DFT-PBEsol run on Li-Mg-Ga compound LiMg₆Ga₃ (P6₃mc), wavelength: 300, thickness: 10 finished: least plasma energy over polarisations = 3.92 eV, ratio of the second-greatest to the greatest of the three principal plasma energies = 1, reflectance at 300 nm = 79 %, plasmonic quality −ε1/ε2 at 300 nm = 2.52, lightness L* = 91, redness a* = 0.00
r2SCAN+rVV10 run on scandium zirconium nitride (ScZrN₂) (R3̄m) finished: least plasma energy over polarisations = 6.35 eV, ratio of the second-greatest to the greatest of the three principal plasma energies = 1, share of sunlight that a flat surface absorbs = 30 %, transmittance of daylight through a film 10 nm thick = 90 %, plasmonic quality −ε1/ε2 at 633 nm = 4.10, reflectance at 633 nm = 84 %
DFT (r2SCAN) run on barium aluminum oxide (Ba₃AlO₄) (I4/mcm) finished: least plasma energy over polarisations = 1.39 eV, ratio of the second-greatest to the greatest of the three principal plasma energies = 0.74, share of sunlight that a flat surface absorbs = 85 %, transmittance of daylight through a film 10 nm thick = 80 %, plasmonic quality −ε1/ε2 at 633 nm = 0.00, reflectance at 633 nm = 15 %
DFT-PBEsol run on PtAu2Al6 (Immm), wavelength: 633, thickness: 10 finished: least plasma energy over polarisations = 7.34 eV, ratio of the second-greatest to the greatest of the three principal plasma energies = 0.98, width of the clear window above the lowest plasmon = 0.00 eV, reflectance at 633 nm = 83 %, plasmonic quality −ε1/ε2 at 633 nm = 3.09, lightness L* = 75
DFT (r2SCAN) run on potassium magnesium antimonide (K₂MgSb) (P4/nmm) finished: least plasma energy over polarisations = 0.52 eV, ratio of the second-greatest to the greatest of the three principal plasma energies = 1, share of sunlight that a flat surface absorbs = 74 %, transmittance of daylight through a film 200 nm thick = 6 %, plasmonic quality −ε1/ε2 at 555 nm = 0.00, reflectance at 555 nm = 18 %
DFT (r2SCAN) run on BiTiWO6 (F-43m) finished: least plasma energy over polarisations = 4.05 eV, ratio of the second-greatest to the greatest of the three principal plasma energies = 1, share of sunlight that a flat surface absorbs = 58 %, transmittance of daylight through a film 10 nm thick = 93 %, plasmonic quality −ε1/ε2 at 633 nm = 0.00, reflectance at 633 nm = 2 %
r2SCAN+rVV10 run on MgHf3S6 (C2/m), wavelength: 633, thickness: 10 finished: least plasma energy over polarisations = 1.90 eV, ratio of the second-greatest to the greatest of the three principal plasma energies = 0.99, width of the clear window above the lowest plasmon = 0.98 eV, reflectance at 633 nm = 10 %, plasmonic quality −ε1/ε2 at 633 nm = 0.00, lightness L* = 47
DFT (r2SCAN) run on barium tantalum oxide (Ba₂TaO₄) (I4/mmm) finished: least plasma energy over polarisations = 2.44 eV, ratio of the second-greatest to the greatest of the three principal plasma energies = 1, share of sunlight that a flat surface absorbs = 57 %, transmittance of daylight through a film 10 nm thick = 95 %, plasmonic quality −ε1/ε2 at 633 nm = 0.00, reflectance at 633 nm = 13 %